Calculated properties

| compound | symmetry | theory | volume per atom [Å^3/atom] |
|---|---|---|---|
| tetragonal Sc2NiZn intermetallic | P4/mmm | HSE06 | 17.3 |